Computed values

With harmonic transition-state theory on optB88-vdW//rev-vdW-DF2, we obtain for CH$_{3}$CH$_{2}$I* → CH$_{3}$CHI* + H* on Rh(111) (remark: the same calculation in rev-vdW-DF2 missed its lab check on barriers; only an estimate, as no saddle converged; further bonds break past the saddle) a log10 of the forward rate constant in s⁻¹ (200 °C) of -1.6, a log10 of the forward rate constant in s⁻¹ (300 °C) of 1.0, a log10 of the forward rate constant in s⁻¹ (400 °C) of 2.8 and a log10 of the reaction probability per collision from the gas (300 °C) of -4.0.

With harmonic transition-state theory on rev-vdW-DF2, we obtain for the reaction CH3OH* → CH3O* + H* on Ni(111) (remark: this method missed its lab check on barriers) a log10 of the forward rate constant in s⁻¹ (200 °C) of 5.5, a log10 of the forward rate constant in s⁻¹ (300 °C) of 6.9, a log10 of the forward rate constant in s⁻¹ (400 °C) of 7.8, a log10 of the backward rate constant in s⁻¹ (300 °C, per site at unit coverages) of 1.9 and a log10 of the reaction probability per collision from the gas (300 °C) of -4.4.

With harmonic transition-state theory on RPBE//rev-vdW-DF2, we obtain for the elementary step CH3CNC(CH3)NC(CH2)CH2* → CH2C(CH2)NC(CH3)NCCH2* + H* on the Ni-terminated (100) surface of δ-Ni2Si (axes b < a < c) a log10 of the forward rate constant in s⁻¹ (200 °C) of 3.0, a log10 of the forward rate constant in s⁻¹ (300 °C) of 4.6, a log10 of the forward rate constant in s⁻¹ (400 °C) of 5.7 and a log10 of the backward rate constant in s⁻¹ (300 °C, per site at unit coverages) of 7.5.

With harmonic transition-state theory on r²SCAN+rVV10//rev-vdW-DF2, we obtain for the reaction SiN(CH3)2* + H* → HN(CH3)2* + Si* on Si-terminated C49-TiSi2(021) (axes a < c < b) (remark: the same calculation in rev-vdW-DF2 missed its lab check on barriers; the saddle is only one stage's, and another may be higher; DFT didn't follow the whole path) a log10 of the forward rate constant in s⁻¹ (200 °C, per site at unit coverages) of -4.1, a log10 of the forward rate constant in s⁻¹ (300 °C, per site at unit coverages) of -1.1, a log10 of the forward rate constant in s⁻¹ (400 °C, per site at unit coverages) of 0.9 and a log10 of the backward rate constant in s⁻¹ (300 °C, per site at unit coverages) of 4.5.